DFT results

According to ωB97M-V/SMD//B3LYP-D4, the rupture of the Si–N linkage of Si(NH2)2(OH)–NHSiH3 (a molecular model of silicon nitride) on reaction with the F⁻ ion in water (A-type (associative) path, +1 explicit H2O, 1 M etchant) (remark: this method missed its lab check; with so few waters the barrier may be far off; ωB97M-V's Si-N barriers are far below those from measured etch rates) has a gas-phase electronic contribution to the activation free energy at 25 °C of 32.2 kJ mol⁻¹, a solvation contribution to the Gibbs free energy of activation (implicit solvent, 25 °C) of 18.2 kJ mol⁻¹, a zero-point vibrational energy (ZPVE) contribution to the Gibbs energy of activation at 25 °C of -7.5 kJ mol⁻¹, a thermal enthalpy contribution to the Gibbs free energy of activation at 25 °C of -2.6 kJ mol⁻¹ and a −TΔS contribution to ΔG‡ at 25 °C of 7.1 kJ mol⁻¹.

At the ωB97M-V/SMD//B3LYP-D4 level, the reaction of F⁻ with the Si(SiH3)3–Cl cluster model of halogen-etched Si that breaks the Si–Cl bond in water (A-type (associative) path, +1 explicit H2O, 1 M etchant) (remark: this method missed its lab check; rough, as its top isn't a saddle; with so few waters the barrier may be far off) shows a gas-phase electronic contribution to the activation free energy at 25 °C of -107.2 kJ mol⁻¹, a solvation contribution to the Gibbs free energy of activation (implicit solvent, 25 °C) of 83.7 kJ mol⁻¹, a zero-point vibrational energy (ZPVE) contribution to the Gibbs energy of activation at 25 °C of 4.8 kJ mol⁻¹ and a −TΔS contribution to ΔG‡ at 25 °C of 39.7 kJ mol⁻¹.

According to ωB97M-V/SMD//B3LYP-D4, the aqueous cleavage of the Si-H bond of Si(GeH3)3-H (a cluster model of SiGe) by F⁻ with NH4⁺ (3 further explicit waters, etchant at 1 mol/L, its parts already together, associative path) (remark: this method missed its lab check) has a gas-phase electronic contribution to the activation free energy at 25 °C of 44.1 kJ mol⁻¹, a solvation contribution to the Gibbs free energy of activation (implicit solvent, 25 °C) of 20.2 kJ mol⁻¹, a zero-point vibrational energy (ZPVE) contribution to the Gibbs energy of activation at 25 °C of -7.7 kJ mol⁻¹, a thermal enthalpy contribution to the Gibbs free energy of activation at 25 °C of 4.7 kJ mol⁻¹ and a −TΔS contribution to ΔG‡ at 25 °C of 44.0 kJ mol⁻¹.

According to ωB97M-V/SMD//B3LYP-D4, the cleavage of the Si–Si bond in the Si cluster model SiH(SiH3)(OH)-SiH3 by aqueous NH2O⁻ (3 additional explicit water molecules, 1 M etchant, associative mechanism) (remark: this method missed its lab check) has a gas-phase electronic contribution to the activation free energy at 25 °C of 12.6 kJ mol⁻¹, a solvation contribution to the Gibbs free energy of activation (implicit solvent, 25 °C) of 16.7 kJ mol⁻¹, a zero-point vibrational energy (ZPVE) contribution to the Gibbs energy of activation at 25 °C of -4.1 kJ mol⁻¹, a thermal enthalpy contribution to the Gibbs free energy of activation at 25 °C of -0.8 kJ mol⁻¹ and a −TΔS contribution to ΔG‡ at 25 °C of 3.5 kJ mol⁻¹.

At the ωB97M-V/SMD//B3LYP-D4 level, HF2⁻-induced splitting of Si(OSiH3)F2-OSiH3 (SiO2 model cluster) at its Si–O bond under aqueous conditions (4 additional explicit water molecules, 1 M etchant, associative mechanism) (remark: this method missed its lab check; rough, as its top isn't a saddle) shows a gas-phase electronic contribution to the activation free energy at 25 °C of -65.7 kJ mol⁻¹, a solvation contribution to the Gibbs free energy of activation (implicit solvent, 25 °C) of 24.7 kJ mol⁻¹, a zero-point vibrational energy (ZPVE) contribution to the Gibbs energy of activation at 25 °C of 10.4 kJ mol⁻¹, a thermal enthalpy contribution to the Gibbs free energy of activation at 25 °C of -0.1 kJ mol⁻¹ and a −TΔS contribution to ΔG‡ at 25 °C of 57.2 kJ mol⁻¹.

At the ωB97M-V/SMD//B3LYP-D4 level, the cleavage of the Sn–O bond in the tin-oxo resist model cluster Sn(CH3)2(OH)-OSn(OH)2CH3 by aqueous HCl (3 additional explicit water molecules, 1 M preassociated etchant, incoming ligand binds to the metal first) (remark: this method missed its lab check; the vibrations don't confirm a saddle; a lower path may exist; the metal has fewer neighbors than in many solids, so may react far more easily than its film; the metal may hold too few waters; ωB97M-V's barriers on metals are below measured ones; forms with a further bridge, which can be much lower, were left out) shows a gas-phase electronic contribution to the activation free energy at 25 °C of 16.3 kJ mol⁻¹, a solvation contribution to the Gibbs free energy of activation (implicit solvent, 25 °C) of -0.3 kJ mol⁻¹, a zero-point vibrational energy (ZPVE) contribution to the Gibbs energy of activation at 25 °C of 3.7 kJ mol⁻¹, a thermal enthalpy contribution to the Gibbs free energy of activation at 25 °C of -2.9 kJ mol⁻¹ and a −TΔS contribution to ΔG‡ at 25 °C of 5.7 kJ mol⁻¹.

According to ωB97M-V/SMD//B3LYP-D4, the aqueous cleavage of the Si-N bond of Si(OH)3-N(CH3)2 (a cluster model of SiCN) by water (helped by H3PO4) (3 further explicit waters, etchant at 1 mol/L, associative path) (remark: this method missed its lab check; ωB97M-V's Si-N barriers are far below those from measured etch rates) has a gas-phase electronic contribution to the activation free energy at 25 °C of 81.8 kJ mol⁻¹, a solvation contribution to the Gibbs free energy of activation (implicit solvent, 25 °C) of -61.9 kJ mol⁻¹, a zero-point vibrational energy (ZPVE) contribution to the Gibbs energy of activation at 25 °C of -2.8 kJ mol⁻¹ and a −TΔS contribution to ΔG‡ at 25 °C of 1.9 kJ mol⁻¹.

According to ωB97M-V/SMD//B3LYP-D4, In-N bond breaking by H2O in the water-solvated InF2(H2O)-NHIn(OH)2(H2O) cluster model of InN (extra explicit H2O: 3, medium: pure water, reaction: hydrolysis) (remark: this method missed its lab check; the metal has fewer neighbors than in many solids, so may react far more easily than its film; the metal may hold too few waters; ωB97M-V's barriers on metals are below measured ones; forms with a further bridge, which can be much lower, were left out) has a gas-phase electronic contribution to the activation free energy at 25 °C of 45.8 kJ mol⁻¹, a solvation contribution to the Gibbs free energy of activation (implicit solvent, 25 °C) of 21.8 kJ mol⁻¹, a zero-point vibrational energy (ZPVE) contribution to the Gibbs energy of activation at 25 °C of -1.4 kJ mol⁻¹, a thermal enthalpy contribution to the Gibbs free energy of activation at 25 °C of -3.3 kJ mol⁻¹ and a −TΔS contribution to ΔG‡ at 25 °C of 5.7 kJ mol⁻¹.

At the ωB97M-V/SMD//B3LYP-D4 level, the aqueous cleavage of the Si-O bond of Si(C(CH3)3)(CH3)2-OSiH3 (a cluster model of a silylated oxide or low-k film) by water (helped by H3PO4) (reactants plus 3 explicit H2O, etchant conc. 1 M, direct non-adduct route) (remark: this method missed its lab check) shows a gas-phase electronic contribution to the activation free energy at 25 °C of 72.3 kJ mol⁻¹, a solvation contribution to the Gibbs free energy of activation (implicit solvent, 25 °C) of -19.9 kJ mol⁻¹, a zero-point vibrational energy (ZPVE) contribution to the Gibbs energy of activation at 25 °C of 10.3 kJ mol⁻¹, a thermal enthalpy contribution to the Gibbs free energy of activation at 25 °C of -0.6 kJ mol⁻¹ and a −TΔS contribution to ΔG‡ at 25 °C of 57.1 kJ mol⁻¹.

At the ωB97M-V/SMD//B3LYP-D4 level, the bond-breaking attack of HF with H3O⁺ on the Si–Si bond of the Si model cluster Si(SiH3)3-SiH3 in water (3 additional explicit water molecules, 1 M preassociated etchant, direct pathway without adduct formation) (remark: this method missed its lab check) shows a gas-phase electronic contribution to the activation free energy at 25 °C of 200.6 kJ mol⁻¹, a solvation contribution to the Gibbs free energy of activation (implicit solvent, 25 °C) of -93.8 kJ mol⁻¹, a zero-point vibrational energy (ZPVE) contribution to the Gibbs energy of activation at 25 °C of 6.7 kJ mol⁻¹, a thermal enthalpy contribution to the Gibbs free energy of activation at 25 °C of -0.3 kJ mol⁻¹ and a −TΔS contribution to ΔG‡ at 25 °C of 57.4 kJ mol⁻¹.

According to ωB97M-V/SMD//B3LYP-D4, the oxidative reaction of CH3C(O)OOH with the Si–Si linkage of the silicon model cluster Si(OH)3–SiF3 in aqueous medium (3 additional explicit water molecules, 1 M etchant, stepwise oxidation) (remark: this method missed its lab check) has a gas-phase electronic contribution to the activation free energy at 25 °C of 0.8 kJ mol⁻¹, a solvation contribution to the Gibbs free energy of activation (implicit solvent, 25 °C) of -31.6 kJ mol⁻¹, a zero-point vibrational energy (ZPVE) contribution to the Gibbs energy of activation at 25 °C of 4.3 kJ mol⁻¹, a thermal enthalpy contribution to the Gibbs free energy of activation at 25 °C of -1.9 kJ mol⁻¹ and a −TΔS contribution to ΔG‡ at 25 °C of 60.0 kJ mol⁻¹.

At the ωB97M-V/SMD//B3LYP-D4 level, the aqueous cleavage of the Si-O bond of Si(CH3)2-O in the ring Si(CH3)2O(SiH2O)3 (a cluster model of a low-k organosilicate) by water (3 further explicit waters, in pure water, direct path with no adduct) (remark: this method missed its lab check) shows a gas-phase electronic contribution to the activation free energy at 25 °C of 111.9 kJ mol⁻¹, a solvation contribution to the Gibbs free energy of activation (implicit solvent, 25 °C) of -34.7 kJ mol⁻¹, a zero-point vibrational energy (ZPVE) contribution to the Gibbs energy of activation at 25 °C of 0.5 kJ mol⁻¹, a thermal enthalpy contribution to the Gibbs free energy of activation at 25 °C of -5.1 kJ mol⁻¹ and a −TΔS contribution to ΔG‡ at 25 °C of 58.2 kJ mol⁻¹.